Simulation summary

Compound & Symmetry & Case & Functional & Result \\
\hline
Zr2TiSn & P4/mmm & - & r2SCAN & average DOS within approximately ±0.4 eV of the Fermi level 1.200 states/eV per atom \\
C15 TiCo2 & - & - & SCAN+rVV10 & average DOS within approximately ±0.4 eV of the Fermi level 1.285 states/eV per atom \\
Ru2B3 & P63/mmc & substitutional Bi impurity at the Ru site, site fraction 1/16 & SOGGA11 & average DOS within approximately ±0.4 eV of the Fermi level 0.298 states/eV per atom \\
Ba2PbRuO6 & I4/m & neutral O vacancy (6-fold site), 30-atom cell & r2SCAN & average DOS within approximately ±0.4 eV of the Fermi level 0.129 states/eV per atom; spin polarization P close to the Fermi level 42.48 %; total magnetic moment per cell 8.597 μB; highest spin moment of any atom 1.791 μB \\